First-principles data

Calculations on monoclinic Cs2Pb3Br8 [C2/m] with r2SCAN+rVV10 (remark: elastically unstable) yield an elastic constant (C11) of 16.4 GPa, an elastic constant (C12) of 7.6 GPa, an elastic constant (C13) of 12.4 GPa, an elastic constant (C22) of 14.7 GPa, an elastic constant (C23) of 12.8 GPa and an elastic constant (C33) of 24.8 GPa.
With r2SCAN, we obtain for Ti2AgSn [P4/mmm] an elastic constant (C11) of 163 GPa, an elastic constant (C12) of 94.7 GPa, an elastic constant (C13) of 79.4 GPa, an elastic constant (C33) of 185 GPa, an elastic constant (C44) of 80.4 GPa and an elastic constant (C66) of 84.7 GPa.
Calculations on monoclinic Nb6CP2 [C2/m] with r2SCAN yield an elastic constant (C11) of 266 GPa, an elastic constant (C12) of 170 GPa, an elastic constant (C13) of 173 GPa, an elastic constant (C22) of 362 GPa, an elastic constant (C23) of 128 GPa and an elastic constant (C33) of 399 GPa.
Calculations on triclinic NaTbP2S6 [P-1] with r2SCAN yield an elastic constant (C24) of -4.5 GPa, an elastic constant (C25) of 1.9 GPa, an elastic constant (C26) of -2.9 GPa, an elastic constant (C34) of -9.4 GPa, an elastic constant (C35) of 2.7 GPa and an elastic constant (C36) of 2.4 GPa.
With r2SCAN, we obtain for CaCu2ZnGa [Imm2] an elastic constant (C44) of 25.2 GPa, an elastic constant (C55) of 22.2 GPa and an elastic constant (C66) of 17.3 GPa.
With r2SCAN, we obtain for orthorhombic Ta5Nb4 [Fmmm] an elastic constant (C44) of 45.7 GPa, an elastic constant (C55) of 60.3 GPa and an elastic constant (C66) of 49.4 GPa.
With r2SCAN+rVV10, we obtain for GaPSe4 [C2/c] an elastic constant (C11) of 24.1 GPa, an elastic constant (C12) of 4.9 GPa, an elastic constant (C13) of 4.7 GPa, an elastic constant (C22) of 93.4 GPa, an elastic constant (C23) of 2.4 GPa and an elastic constant (C33) of 20.5 GPa.
Calculations on rhombohedral BiCuP2Se6 [R-3] with r2SCAN+rVV10 yield an elastic constant (C11) of 80.9 GPa, an elastic constant (C12) of 32.2 GPa, an elastic constant (C13) of 9.3 GPa, an elastic constant (C33) of 28.4 GPa, an elastic constant (C44) of 8.6 GPa and an elastic constant (C14) of 0.5 GPa.